Crystal; Space group; System; Functional; Result
HfTeO4; Cmmm; -; r²SCAN; harmonic average of the effective mass of holes over crystal directions 2.813 m₀
wurtzite indium nitride; -; sheared by +2.25% between the [11-20] and [0001] axes; GGA-PBEsol; "strain energy per atom 1.157 meV/atom; shearing stress 1.060 GPa"